Calculations on LiAlSiGeO6 (space group P2, no. 3) with rigid-ion Morse (force field) yield a highest zone-centre vibration of the computed cell of 1072 cm⁻¹.
With r²SCAN, we obtain for Ta2NiAl3(10-10) surface (space group P6_3/mmc, no. 194) (4.4 Å film) a density of states within about 0.2 eV of the Fermi level of 0.762 states/eV per atom.
With r²SCAN, we obtain for Ni substituting for Ir in La2IrPd (space group Fm-3m) (1 in 8) a lattice constant a of 7.238 Å, a mean distance from the doped site to its 8 nearest neighbours of 3.155 Å and a change in volume per atom of 0.040 %.
Calculations on BaMnF4(010) surface (space group Cmc2_1, no. 36) (7.5 Å film) with HSE (remark: not the ground state) yield a mean distance to the nearest neighbour of 2.164 Å, a distance between the film's outermost nuclei of 5.904 Å and a shortest distance between two atoms of 2.035 Å.
With r²SCAN, we obtain for Co3Cu2Al2(11-20) surface (space group R3m, no. 160) (3.9 Å film) a density of states within about 0.2 eV of the Fermi level of 0.479 states/eV per atom, a spin polarisation near the Fermi level of -41.31 % and a largest spin moment on one atom of 2.098 μB.
With GGA-PBEsol, we obtain for a bromine-on-oxygen substitution (site 1 of 3) in Mg3V2O8 (space group Cmce, no. 64) (1 in 16) a computed widest gap near the Fermi level of 2.479 eV and a computed gap between filled and empty levels of 0.295 eV. Experiment gives undoped Mg3V2O8 (Cmce) an optical gap of 3.85 eV (fundamental absorption boundary, optical absorption).
Calculations on Co substituting for Ir in IrAs3 (space group Im-3) (1 in 8) with r²SCAN yield a substitution energy of 0.97 eV.
With r²SCAN, we obtain for SrCuAsF (space group P4/nmm, no. 129) an energy of formation of -1.96 eV/atom.
Calculations on Pb2SnS3(010) surface (space group Pmmn, no. 59) (6.2 Å film) with GGA-PBEsol yield a surface energy of 0.51 J/m2.
With SevenNet-l3i5 (machine-learned potential), we obtain for Nb substituting for Ti (site 1 of 2) in D024 TiPd3 (space group P63/mmc) (1 in 12) a substitution energy of 0.97 eV.
With PET-OMat-S+D3(BJ) (machine-learned potential), we obtain for a neutral vacant sulfur site (site 5 of 9) in TiSn4S9Se (space group P1, no. 1) (30-atom cell, from the pure elements) a defect formation energy of 1.99 eV.
Calculations on TaSn4S7Se3 (space group P3m1, no. 156) with rev-vdW-DF2 yield a density of states within about 0.4 eV of the Fermi level of 0.179 states/eV per atom.
Calculations on KCO2H(100) surface (space group Cmcm, no. 63) (11.7 Å film) with HISS yield a computed band gap of 7.03 eV.
With r2SCAN+rVV10, we obtain for a germanium-on-tin substitution in SrSnTeO6 (space group P312, no. 149) (1 in 6) a substitution energy of 0.00 eV.
Calculations on ordered Mg0.5Cd0.5Se(11-20) surface (space group R-3m, no. 166) (5.9 Å film) with HSEsol yield a computed band gap of 0.00 eV.
Calculations on ordered CdS0.2Se0.8(100) surface (space group I-4m2, no. 119) (8.5 Å film) with HISS yield a computed smallest direct gap of 2.631 eV.